Al_Ga with added H near the a-Al2O3/a-InGa3Zn2O8 interface, z = 0.3 Å into amorphous InGa3Zn2O8, with z = 0 at interface 1 by r²SCAN (remark: one site in one model; shallow levels aren't counted) => equilibrium charge state over the entire bandgap of amorphous InGa3Zn2O8 1 e